Simulation summary

Within DFT-PBE, ordered In<sub>0.4</sub>Al<sub>0.6</sub>As<sub>0.2</sub>Sb<sub>0.8</sub> [R3m] (remark: without LO-TO splitting) is found to have a maximum zone-center phonon frequency (no LO-TO splitting) of 311 1/cm.
Within DFT (LDA), Si substituting for As in SrAg4AsSb [R3m] (1 in 4) (remark: doubtful: it includes the strain energy of another functional's geometry) is found to have an energy of substitution of 0.74 eV.
Within revPBE, the (001) surface of rock-salt LaAs [Fm-3m] (12.2 Å film) (remark: doubtful: it includes the strain energy of another functional's geometry) is found to have a surface energy of 0.47 J/m^2.
A sheet of HfZrSe4 [C2/m] (2 layers) was studied in DFT-PBEsol, where its IP equals 5.59 eV.
The (11-20) surface of Pb3C2Ge [P3m1] (5.9 Å film) was studied in DFT-r2SCAN, where its surface energy equals -0.03 J/m^2.
Ta<sub>3</sub>Nb<sub>2</sub>Si<sub>3</sub>C<sub>2</sub> [Imm2] was studied in DFT-PBEsol, where its average DOS within approximately ±0.4 eV of the Fermi level equals 0.635 states/eV per atom.
The (110) facet of chalcopyrite CuGaSe<sub>2</sub> (8.1 Å thick) was studied in PET-OMat-S (machine-learned potential), where its surface energy equals 0.33 J/m^2.
Within PBE+D4, P substituting for O in Al2O3 [R-3] (1 in 24) is found to have a cell spin magnetic moment of 1 μB and a max. atomic spin moment m<sub>s</sub> of 0.750 μB.